Simulation summary

Ir(100)/Cu(100) stack, lattice match 2 by r2SCAN+rVV10 => work of separation 4.41 J/m², shortest distance across 2.41 Å, contact potential 1.17 eV
InP0.5As0.5/Al0.5625In0.4375As heterojunction, pseudomorphic on InP(001) by HSE06 with spin–orbit coupling => electron barrier from the first layer into the second 0.542 eV, hole barrier from the first layer into the second 0.152 eV, calculated first layer's gap 0.834 eV, calculated second layer's gap 1.53 eV
Ti2AlC(0001)/cubic CuI(110) stack by r2SCAN+rVV10 (remark: this method failed a lab check: work of separation) => work of separation 2.11 J/m²
bilayer with PtSeTe on top of ZrSSe by HSE06 with r2SCAN's spin-orbit shift (remark: unreliable, as it has next to no gap) => calculated lower sheet's gap 1.38 eV, calculated upper sheet's gap 1.13 eV